Q: What does DFT-HSE06 give for Cu2InScO4 (C2/m)?
A: The calculated Eg is 2.57 eV.

Task: estimate the DFT-HSE06 result for Ca6SnPbNF (F-43m).
Answer: calculated Eg 0.63 eV

Task: estimate the PET-OMAD-S (machine-learned potential) result for Y2Se3 (P21/m) (remark: doubtful).
Answer: orientation-averaged phonon thermal conductivity at 300 K 2.594 W/m-K and κl,avg (300 K, no isotope scattering) 2.621 W/m-K

Q: What does DFT-r2SCAN give for La2O3 (#62)?
A: The lowest zone-center optical phonon frequency (negative if imaginary) is 39.54 1/cm, the mean electronic dielectric constant ε∞ is 4.702 and the polarization-averaged long-wavelength refractive index is 2.168.
In the lab, La2O3 (P-3m1) shows an electronic permittivity of 4 (from refractive index squared). In the lab, La2O3 (phase not stated) shows a refractive index of 1.88 (at 525 nm, approximate, for 500-550 nm).

Task: estimate the r²SCAN+rVV10 result for NbZnI4 (C2/m).
Answer: V/N 31.6 Å^3/atom

Task: estimate the DFT-r2SCAN result for Ta6C3N (R3).
Answer: heat of formation -0.79 eV per atom

Q: What does DFT (LDA) give for MgScCo3Ni (#160) (remark: doubtful: it includes the strain energy of another functional's geometry)?
A: The E_mix (ref. MgScNi4 and MgScCo4, both F-43m) is 1.596 meV/atom.

Task: estimate the r²SCAN+SOC result for LaScPt2 (#38) (on the lattice of LaYPt2).
Answer: N(E) within ~0.2 eV of EF 0.689 states/eV per atom and average Fermi velocity 3.776 10⁵ m/s

Q: What does DFT-r2SCAN give for TiMo2 (#129)?
A: The calculated Eg is 0.00 eV.

Task: estimate the HSE12s+SOC result for PtSi2 (#225).
Answer: calculated Eg 0.00 eV

Task: estimate the r²SCAN+D3(BJ) result for CaMgAu2Al (#22).
Answer: V/N 20.7 Å^3/atom

Task: estimate the mBEEF result for PbFCl-type LaSeF (#129).
Answer: heat of formation -3.23 eV per atom

Q: What does r²SCAN+SOC give for Ca2CuSi (#225)?
A: The heat of formation is -0.24 eV per atom.

Task: estimate the DFT-r2SCAN result for InAl2As3 (#44) (at 1 GPa).
Answer: longest As bond length in the first coordination shell 2.633 angstrom and ΔV/V -1.381 %

Q: What does DFT-r2SCAN give for TiWCu (#129) (+3.6% biaxial strain in the (110) plane, other dimensions held)?
A: The calculated Eg is 0.00 eV.

Task: estimate the GFN1-xTB (tight binding) result for ZrPtSSe3 (#6) (remark: doubtful: it relaxed to a cell whose proportions differ from the given one's by over 8%).
Answer: K0 52 GPa